Simulation summary

## modified-fluorite O<sub>2</sub>Ru
PBEsol+DMFT results
largest lasting moment of a d shell in the paramagnet: 0.528 μB
largest instantaneous moment of a d shell: 1.678 μB

## (100)-oriented intermetallic Ni<sub>3</sub>Cu<sub>2</sub>Ga surface (Cmmm), d<sub>slab</sub> = 11.0 Å
GGA-PBEsol results
work function: 4.9 eV

## lanthanum nickel nitride (LaNiN) (P4<sub>2</sub>/mmc)
MACE-MPA-0 (machine-learned potential) results
elastic constant C44: 26.54 GPa
Poisson's ratio (Hill average): 0.346

## (110)-oriented ordered Mg<sub>0.5</sub>Zn<sub>0.5</sub>Se surface (I-42d), d<sub>slab</sub> = 8.2 Å
HSE06 results
mean distance to the nearest neighbour: 2.444 Å
distance between the film's outermost nuclei: 6.583 Å
shortest distance between two atoms: 2.387 Å